Within PBE0, Si on Al's site next to interstitial H in alpha-Al2O3 (R-3c) (remark: Si_Al–H_i(-2) has rearranged away from the named sites) is found to have a transition level above valence band (-1/-2) of 7.01 eV.

Within r2SCAN+rVV10 with HSE06 band edges, Te vacancy in defect chalcopyrite CdAl2Te4 (I-4) (in the growth that favours it most) is found to have a formation energy with Fermi level in mid gap of 1.94 eV.

A substitutionally disordered alloy of Mg0.633Zn0.367SiAs2 (I-42d) was studied in r²SCAN, where its mean nearest neighbour distances (Mg–As) equals 2.59 Å and its mean nearest neighbour distances (Zn–As) equals 2.49 Å.

Within r2SCAN+rVV10, the zinc-blende MgTe(110) surface (outermost layer MgTe, subsurface MgTe) is found to have a tensile surface stress averaged over directions of 0.2 N/m.

Within HSE06, the ordered CdSe0.25S0.75(11-20) surface (R3m) (outermost layer Cd4SeS3, subsurface Cd4SeS3, from the bulk band edges) is found to have an ionization energy of 6.33 eV.

Within r2SCAN with HSE06 band edges, a F-on-O substitution (FO) in MgSe2O5 (Pbcn) (defect on 8d at 0.19, 0.21, 0.16, under the growth conditions where it forms most easily) is found to have a formation energy with Fermi level in mid gap of 1.51 eV.

Within HSE06, a substitutionally disordered alloy of In0.108Ga0.892P (F-43m) is found to have a theoretical band gap of 2.26 eV.

The Mg-S pair (MgHf–SO) in monoclinic HfO2 was studied in PBE0 (remark: Mg_Hf–S_O(+4) may not be converged), where its transition level above valence band (+4/+2) equals 1.71 eV.